1. ScHf2N3 (I4/mmm): r2SCAN mass per unit volume 10.70 g/cm^3, formation energy ΔEcp relative to the most competing phases 6 meV per atom, E_coh per atom 7.23 eV/atom, density of states at the Fermi energy 0.23 per eV per atom
2. chalcopyrite CdSnP2 (I-42d): r2SCAN mass per unit volume 4.77 g/cm^3, formation energy ΔEcp relative to the most competing phases -26 meV per atom, E_coh per atom 2.95 eV/atom; vs lab value: density 4.86 g/cm³ (chalcopyrite, from lattice constants)
3. Hf7Cu10 (No. 64): r2SCAN mass per unit volume 11.77 g/cm^3, formation energy ΔEcp relative to the most competing phases -25 meV per atom, E_coh per atom 5.10 eV/atom, density of states at the Fermi energy 0.57 per eV per atom
4. thallium antimony telluride (TlSbTe2) (No. 166): r2SCAN+rVV10 mass per unit volume 7.25 g/cm^3, formation energy ΔEcp relative to the most competing phases -24 meV per atom, E_coh per atom 2.78 eV/atom; vs lab value: density 7.34 g/cm³ (X-ray density)
5. Na2InAlGe4 (No. 9): r2SCAN+rVV10 mass per unit volume 4.45 g/cm^3, formation energy ΔEcp relative to the most competing phases 38 meV per atom, E_coh per atom 3.25 eV/atom
6. Ca5Sn2Ge2Te3 (No. 123): r2SCAN mass per unit volume 4.60 g/cm^3, formation energy ΔEcp relative to the most competing phases 139 meV per atom, E_coh per atom 3.73 eV/atom, density of states at the Fermi energy 0.31 per eV per atom
7. SbTe5 (P-3m1): r2SCAN+rVV10 mass per unit volume 6.67 g/cm^3, E_coh per atom 2.54 eV/atom, density of states at the Fermi energy 0.674 per eV per atom
8. MgZr2B4C (R-3m): r2SCAN mass per unit volume 5.01 g/cm^3, formation energy ΔEcp relative to the most competing phases 154 meV per atom, E_coh per atom 6.33 eV/atom, density of states at the Fermi energy 0.16 per eV per atom
9. DyTaB4 (No. 191): r2SCAN mass per unit volume 10.40 g/cm^3, formation energy ΔEcp relative to the most competing phases -67 meV per atom, density of states at the Fermi energy 0.14 per eV per atom
10. Ba3TaNb5Si4O26 (Cm): r2SCAN mass per unit volume 4.78 g/cm^3, formation energy ΔEcp relative to the most competing phases 0 meV per atom, E_coh per atom 6.69 eV/atom
11. BaPb2Si3O9 (C2/c): r2SCAN mass per unit volume 5.44 g/cm^3, formation energy ΔEcp relative to the most competing phases 50 meV per atom, E_coh per atom 5.77 eV/atom
12. Na4ScAs (No. 129): r2SCAN mass per unit volume 1.80 g/cm^3, formation energy ΔEcp relative to the most competing phases 60 meV per atom, E_coh per atom 2.34 eV/atom, density of states at the Fermi energy 0.48 per eV per atom
13. β-vanadium(V) oxide: r2SCAN+U mass per unit volume 3.71 g/cm^3, formation energy ΔEcp relative to the most competing phases 27 meV per atom; vs lab value: V2O5 (rhombic, Pmmn): density 3.357 g/cm³ (291 K)
14. Sc4S3 (No. 65): r2SCAN mass per unit volume 3.41 g/cm^3, formation energy ΔEcp relative to the most competing phases 11 meV per atom, density of states at the Fermi energy 0.47 per eV per atom
15. ScTaCo2Bi2 (No. 122): r2SCAN mass per unit volume 11.16 g/cm^3, formation energy ΔEcp relative to the most competing phases 125 meV per atom, E_coh per atom 4.56 eV/atom
16. Sc2Ti4O11 (No. 15): r2SCAN mass per unit volume 4.08 g/cm^3, E_coh per atom 6.87 eV/atom